Simulation summary

## beta-silicon nitride, Ge substituting for Si (GeSi), charge -2, Ge relaxed off the site, like an interstitial beside a vacancy, no free-carrier scattering, 1e20 defects/cm³, averaged over directions
r2SCAN + T-matrix and Boltzmann transport results
remark: this method missed its lab check on dopants that give free carriers; the defect's scattering is probably a little low; may not be converged in the phonon mesh; this method makes the pure crystal's conductivity far too high
κ_L at 200 K: 114 W/m-K
κ_L at 400 K: 62.9 W/m-K
κ_L at 600 K: 45.6 W/m-K

## carbon (C) (Fd-3m, #227), substitutional Ge impurity (GeC), neutral, 1e20 defects/cm³
PBEsol (partly with r2SCAN force constants) + T-matrix and Boltzmann transport results
remark: the same calculation in r2SCAN missed its lab check
κ_L at 200 K: 937 W/m-K
κ_L at 400 K: 514 W/m-K
κ_L at 600 K: 440 W/m-K

## 4H-silicon carbide, Be substituting for C (BeC), 4H polytype, quasi-cubic (k) C site, charge -2, no free-carrier scattering, 1e20 defects/cm³, averaged over directions
PBEsol (partly with r2SCAN force constants) + T-matrix and Boltzmann transport results
remark: the same calculation in r2SCAN missed its lab check on dopants that give free carriers; the defect's scattering is probably a little low; the change in the bonds probably reaches beyond the atoms calculated
κ_L at 200 K: 445 W/m-K
κ_L at 400 K: 176 W/m-K
κ_L at 600 K: 114 W/m-K

## monoclinic ZrO2 (P21/c), In on Zr's site, charge -1, no free-carrier scattering, 1e20 defects/cm³, averaged over directions
r2SCAN + T-matrix and Boltzmann transport results
remark: this method missed its lab check on dopants that give free carriers; the defect's scattering is probably a little low; the host's anharmonic force constants fit less well than usual
κ_L at 200 K: 15.7 W/m-K
κ_L at 400 K: 7.63 W/m-K
κ_L at 600 K: 5.30 W/m-K

## corundum (alumina), Ni interstitial (Ni_i), charge +2, 2 unpaired electrons, no free-carrier scattering, 1e20 defects/cm³, averaged over directions
PBEsol (partly with r2SCAN force constants) + T-matrix and Boltzmann transport results
remark: the same calculation in r2SCAN missed its lab check on dopants that give free carriers; the defect's scattering is probably a little low; leaves out scattering by the defect's spin or reorientation
κ_L at 200 K: 47.3 W/m-K
κ_L at 400 K: 20.9 W/m-K
κ_L at 600 K: 14.1 W/m-K

## 2H-aluminum nitride, W interstitial (W_i), neutral, 1e20 defects/cm³, averaged over directions
HSE06 (partly with r2SCAN force constants) + T-matrix and Boltzmann transport results
remark: the same calculation in r2SCAN missed its lab check; from a small supercell, whose images affect the defect strongly
κ_L at 200 K: 103 W/m-K
κ_L at 400 K: 69.3 W/m-K
κ_L at 600 K: 54.6 W/m-K

## zinc-blende ZnSe
HSE06 (partly with r2SCAN force constants) + Boltzmann transport (3- and 4-phonon and isotope scattering) results
remark: only informally compared with measurements
κ_L at 200 K: 28.4 W/m-K
κ_L at room temperature: 17.5 W/m-K
κ_L at 400 K: 12.5 W/m-K
κ_L at 600 K: 7.54 W/m-K
lab value: thermal conductivity 18 W/(m K) (cubic, single crystal)

## beta-gallium oxide (C2/m, #12), W substituting for Ga (WGa), octahedral Ga site, charge +3, no free-carrier scattering, 1e20 defects/cm³, averaged over directions
PBEsol (partly with r2SCAN force constants) + T-matrix and Boltzmann transport results
remark: the same calculation in r2SCAN missed its lab check on dopants that give free carriers; the defect's scattering is probably a little low; the change in the bonds probably reaches beyond the atoms calculated
κ_L at 200 K: 13.6 W/m-K
κ_L at 400 K: 8.03 W/m-K
κ_L at 600 K: 5.86 W/m-K

## indium gallium zinc oxide (ZnInGaO4) (R3m, #160), N substituting for O (NO), ordered model, (3 Ga + 1 Zn)-coordinated O site, neutral, 1 unpaired electron, 1e20 defects/cm³, averaged over directions
HSE06 (partly with r2SCAN force constants) + T-matrix and Boltzmann transport results
remark: the same calculation in r2SCAN missed its lab check; leaves out scattering by the defect's spin or reorientation; the real, disordered material conducts heat much less well
κ_L at 200 K: 43.7 W/m-K
κ_L at 400 K: 17.5 W/m-K
κ_L at 600 K: 10.9 W/m-K

## boron nitride (BN) (F-43m, #216), H interstitial (H_i), neutral, 1 unpaired electron, 1e20 defects/cm³
r2SCAN + T-matrix and Boltzmann transport results
remark: this method missed its lab check; leaves out scattering by the defect's spin or reorientation
κ_L at 200 K: 1080 W/m-K
κ_L at 400 K: 408 W/m-K
κ_L at 600 K: 309 W/m-K

## cubic indium oxide, Fe interstitial (Fe_i), charge +2, 4 unpaired electrons, no free-carrier scattering, 1e20 defects/cm³
PBEsol (partly with r2SCAN force constants) + T-matrix and Boltzmann transport results
remark: the same calculation in r2SCAN missed its lab check on dopants that give free carriers; the defect's scattering is probably a little low; leaves out scattering by the defect's spin or reorientation; may not be converged in the phonon mesh; rough, as an atom is too loosely held to be harmonic
κ_L at 200 K: 10.3 W/m-K
κ_L at 400 K: 6.05 W/m-K
κ_L at 600 K: 4.52 W/m-K

## wurtzite InN (P63mc), Sb on In's site, charge +2, no free-carrier scattering, 1e20 defects/cm³, averaged over directions
r2SCAN + T-matrix and Boltzmann transport results
remark: this method missed its lab check on dopants that give free carriers; the defect's scattering is probably a little low
κ_L at 200 K: 120 W/m-K
κ_L at 400 K: 59.3 W/m-K
κ_L at 600 K: 39.1 W/m-K

## zinc-blende indium phosphide, Mn substituting for In (MnIn), charge -1, 5 unpaired electrons, no free-carrier scattering, 1e20 defects/cm³
HSE06 (partly with r2SCAN force constants) + T-matrix and Boltzmann transport results
remark: the same calculation in r2SCAN missed its lab check on dopants that give free carriers; the defect's scattering is probably a little low; leaves out scattering by the defect's spin or reorientation; the change in the bonds probably reaches beyond the atoms calculated
κ_L at 200 K: 57.0 W/m-K
κ_L at 400 K: 30.9 W/m-K
κ_L at 600 K: 20.6 W/m-K

## rock-salt magnesium oxide, B substituting for Mg (BMg), charge +1, B relaxed off the site, no free-carrier scattering, 1e20 defects/cm³
PBEsol (partly with r2SCAN force constants) + T-matrix and Boltzmann transport results
remark: the same calculation in r2SCAN missed its lab check on dopants that give free carriers; the defect's scattering is probably a little low
κ_L at 200 K: 60.0 W/m-K
κ_L at 400 K: 30.9 W/m-K
κ_L at 600 K: 20.7 W/m-K

## zinc-blende GeSi (F-43m, #216), Cu substituting for Ge (CuGe), ordered model, charge -1, no free-carrier scattering, 1e20 defects/cm³
HSE06 (partly with r2SCAN force constants) + T-matrix and Boltzmann transport results
remark: the same calculation in r2SCAN missed its lab check on dopants that give free carriers; rough, as its electronic state depends on the k-points; the real, disordered material conducts heat much less well; the force constants are rough
κ_L at 200 K: 38.7 W/m-K
κ_L at 400 K: 25.8 W/m-K
κ_L at 600 K: 20.6 W/m-K

## monoclinic hafnium oxide, Be substituting for Hf (BeHf), charge -2, Be relaxed off the site, like an interstitial beside a vacancy, no free-carrier scattering, 1e20 defects/cm³, averaged over directions
PBEsol (partly with r2SCAN force constants) + T-matrix and Boltzmann transport results
remark: the same calculation in r2SCAN missed its lab check on dopants that give free carriers; the defect's scattering is probably a little low; the host's anharmonic force constants fit less well than usual
κ_L at 200 K: 13.9 W/m-K
κ_L at 400 K: 7.70 W/m-K
κ_L at 600 K: 5.52 W/m-K

## rutile SnO2 (P42/mnm), Na on Sn's site, charge -3, no free-carrier scattering, 1e20 defects/cm³, averaged over directions
HSE06 (partly with r2SCAN force constants) + T-matrix and Boltzmann transport results
remark: the same calculation in r2SCAN missed its lab check on dopants that give free carriers; the defect's scattering is probably a little low; the change in the bonds probably reaches beyond the atoms calculated
κ_L at 200 K: 49.0 W/m-K
κ_L at 400 K: 25.6 W/m-K
κ_L at 600 K: 17.5 W/m-K

## diamond-cubic germanium (Fd-3m, #227), Si interstitial (Si_i), neutral, 1e20 defects/cm³
r2SCAN + T-matrix and Boltzmann transport results
remark: this method missed its lab check
κ_L at 200 K: 40.5 W/m-K
κ_L at 400 K: 24.0 W/m-K
κ_L at 600 K: 17.5 W/m-K

## hexagonal gallium nitride, Si interstitial (Si_i), charge +4, no free-carrier scattering, 1e20 defects/cm³, averaged over directions
r2SCAN + T-matrix and Boltzmann transport results
remark: this method missed its lab check on dopants that give free carriers; the defect's scattering is probably a little low
κ_L at 200 K: 118 W/m-K
κ_L at 400 K: 62.1 W/m-K
κ_L at 600 K: 45.6 W/m-K

## zincite (zinc oxide), As substituting for Zn (AsZn), charge +1, no free-carrier scattering, 1e20 defects/cm³, averaged over directions
HSE06 (partly with r2SCAN force constants) + T-matrix and Boltzmann transport results
remark: the same calculation in r2SCAN missed its lab check on dopants that give free carriers; the defect's scattering is probably a little low
κ_L at 200 K: 35.3 W/m-K
κ_L at 400 K: 20.4 W/m-K
κ_L at 600 K: 14.4 W/m-K

## silicon-I, substitutional S impurity (SSi), charge +1, 1 unpaired electron, no free-carrier scattering, 1e20 defects/cm³
PBEsol (partly with r2SCAN force constants) + T-matrix and Boltzmann transport results
remark: the same calculation in r2SCAN missed its lab check on dopants that give free carriers; leaves out scattering by the defect's spin or reorientation; from a small supercell, whose images affect the defect strongly
κ_L at 200 K: 104 W/m-K
κ_L at 400 K: 54.9 W/m-K
κ_L at 600 K: 37.9 W/m-K

## zinc-blende gallium phosphide, Sb substituting for P (SbP), neutral, 1e20 defects/cm³
HSE06 (partly with r2SCAN force constants) + T-matrix and Boltzmann transport results
remark: the same calculation in r2SCAN missed its lab check
κ_L at 200 K: 63.7 W/m-K
κ_L at 400 K: 34.6 W/m-K
κ_L at 600 K: 24.5 W/m-K

## zinc-blende aluminum arsenide, O interstitial (O_i), charge -2, no free-carrier scattering, 1e20 defects/cm³
r2SCAN + T-matrix and Boltzmann transport results
remark: this method missed its lab check on dopants that give free carriers; the defect's scattering is probably a little low
κ_L at 200 K: 46.0 W/m-K
κ_L at 400 K: 27.5 W/m-K
κ_L at 600 K: 20.4 W/m-K

## aluminum antimonide (AlSb) (F-43m, #216), P substituting for Sb (PSb), neutral, 1e20 defects/cm³
HSE06 (partly with r2SCAN force constants) + T-matrix and Boltzmann transport results
remark: the same calculation in r2SCAN missed its lab check
κ_L at 200 K: 46.2 W/m-K
κ_L at 400 K: 26.0 W/m-K
κ_L at 600 K: 18.1 W/m-K

## ZB gallium arsenide, S substituting for As (SAs), charge +1, no free-carrier scattering, 1e20 defects/cm³
r2SCAN + T-matrix and Boltzmann transport results
remark: this method missed its lab check on dopants that give free carriers; the defect's scattering is probably a little low
κ_L at 200 K: 55.1 W/m-K
κ_L at 400 K: 26.9 W/m-K
κ_L at 600 K: 17.4 W/m-K

## cubic BAs (F-43m), interstitial Fe, neutral, 2 unpaired electrons, 1e20 defects/cm³
r2SCAN + T-matrix and Boltzmann transport results
remark: this method missed its lab check; leaves out scattering by the defect's spin or reorientation
κ_L at 200 K: 206 W/m-K
κ_L at 400 K: 117 W/m-K
κ_L at 600 K: 90.2 W/m-K